{"formula": "α-cristobalite SiO2(101) surface with 4.9 single silanol groups per nm²", "case": "band of the Hf-O stretch of OH bonded to Hf (the higher in wavenumber of 2 such; one mode per cell) at the reacting site before the step Hf-O-H* + SiMe3(NMe2) → Hf-O-SiMe3* + HNMe2 (earlier: HfCl4 binds at O-H and loses Cl as HCl, then H2O replaces the grafted group's Cl with OH, releasing HCl (three times)), 1.6 nm² cell", "xc": "r2SCAN+rVV10", "remark": "not checked against measurements; less sure, as it couples to atoms that were held", "infrared intensity (per cell, field normal to the surface) [km/mol]": 76}
{"formula": "monoclinic HfO2", "sg": "P21/c", "case": "Nb on Hf's site next to Sn on Hf's site, charge -2, spin 1/2, about C1 symmetry, nucleus: O with 3 Hf at 2.07 to 2.32 Å and 1 Nb at 2.27 Å, 2.27 Å from the atom with the most spin", "xc": "DD-PBE0 on HSE06 geometries", "isotropic ¹⁷O hyperfine coupling a [MHz]": -0.50, "axial ¹⁷O hyperfine coupling b (A∥ = a + 2b) [MHz]": -3.32, "net spin on the atom (in its Voronoi cell) [electrons]": 0.031}
{"formula": "A-lanthana", "case": "Hf–vacancy complex (Hf_La–v_O), charge -3, spin 1, on the O site with 4 La at a mean 2.39 Å, about Cs symmetry, nucleus: La with 6 O at 2.38 to 3.01 Å, with the most spin", "xc": "DD-PBE0 on HSE06 geometries", "remark": "hardly checked against measurements for such a metal; the ground state is unsure; the orbital term is left out, and may be large; the isotropic part lacks core polarization", "isotropic ¹³⁹La hyperfine coupling a [MHz]": 51.5, "axial ¹³⁹La hyperfine coupling b (A∥ = a + 2b) [MHz]": -5.73}
{"formula": "InGaZnO4 glass", "case": "reaction Ga-O + HBr → Ga-Br + H-O of one molecule with one Ga-O bond, at one 2 Å bond picked for a low transition state, with the attacked Ga bonded to 5 O, and the leaving O to 2 Ga and 2 In at angles of 93°, 100° and 121° to the bond", "xc": "PBE0-D3(BJ) on r2SCAN+rVV10 geometries", "remark": "the same calculation in r2SCAN+rVV10 missed its lab check on reaction energies; a learned potential made the glass; other bonds change too; the search is unsure in glasses with a metal; the molecule falls apart with no barrier; the attacked bond doesn't fully break; includes a lasting rearrangement of the glass", "reaction energy (from the free gas and the empty glass, negative if favourable) [eV]": -0.80}
{"formula": "alpha-aluminum oxide", "sg": "R-3c", "case": "La–Y complex (La_Al–Y_Al), charge -1, spin 1/2, about C1 symmetry", "xc": "PBEsol on HSE06 geometries", "net spin on all the Al atoms [electrons]": 0.14, "net spin on all the La atoms [electrons]": 0.21, "net spin on all the O atoms [electrons]": 0.40, "net spin on all the Y atoms [electrons]": 0.25}